First-principles data

- O vacancy with 2 neighboring O replaced by 2 N, near the a-HfO2/a-In2O3 interface, at a depth of 2.0 Å in amorphous HfO2 from interface 1: HSE06 (remark: one site in one model; a lower state of another sort isn't counted; a lower structure may be missing; the defect moves or rebonds away from this site; a nearby site is lower; an unsure charge correction; not checked against measurements) passivation reaction energy (negative if exothermic) exchanging atoms with N2 molecules and O2 molecules (Fermi level at mid-gap of amorphous In2O3) 4.71 eV
- O vacancy with 2 N in place of 2 O beside it near the interface of HfO2 on Si(001), in amorphous HfO2, 0.3 Å from interface 1, where the upper (001) face of Si meets HfO2: HSE06 (remark: one site in one model; the defect moves or rebonds away from this site; a nearby site is lower; includes a wider rearrangement of the stack; not checked against measurements) passivation reaction energy (negative if exothermic) exchanging atoms with N2 molecules and O2 molecules (Fermi level at mid-gap of Si) 4.55 eV
- O vacancy with 2 N in place of 2 O beside it near the interface of Al2O3 on Al0.25Ga0.75N(0001), a-Al2O3/Al0.25Ga0.75N(0001) Ga-face, interface 1, 0.8 Å into the a-Al2O3: HSE06 (remark: one site in one model; a nearby site is lower; a lower state of another sort isn't counted; a lower structure may be missing; not checked against measurements) passivation reaction energy (negative if exothermic) exchanging atoms with N2 molecules and O2 molecules (Fermi level at mid-gap of Al0.25Ga0.75N) 7.39 eV